Calculated properties

Task: estimate the B3LYP-D4/C-PCM with 12 explicit outer waters result for aqueous [SbCl(OH)5]⁻ (octahedral, singlet).
Answer: mean bond length from Sb to Cl 2.467 Å, mean bond length from Sb to hydroxide 2.014 Å, number of hydrogen bonds donated to the outer waters 5 and number of hydrogen bonds accepted from the outer waters 8